First-principles data

[rev-vdW-DF2] Sr4Sm4Ga3AlO16 (space group Cm, #8): formation energy = -3.0 eV/atom
[r2SCAN+U] yttrium cadmium manganese oxide (Y8CdMn7O24) (space group P-1, #2): maximum local magnetic moment = 3.36 μ_B, magnetisation μ0M = 0.68 T, energy of the lowest non-ferromagnetic order relative to the ferromagnetic state = 6 meV per magnetic atom